DFT results

r²SCAN predicts that Zn$_2$LiBO$_4$ in I$\bar{4}$2m, no. 121 has a net magnetic moment μ of 0.0 Bohr magnetons per atom. GGA-PBEsol predicts that FeY$_6$Te$_2$ in P$\bar{6}$2m, no. 189 has an atomic volume of 25 A^3/atom. HSE predicts that LiFe2F6 in P321 has a calculated E$_g$^dir of 1.70 eV and a D$_{calc}$ of 3.69 g cm⁻³. r2SCAN+U gives CrLi$_3$F$_6$ in R$\bar{3}$, no. 148 a D$_{calc}$ of 3.04 g cm⁻³ and an E$_{hull}$ (compound itself excluded from the hull) of 1 meV/atom.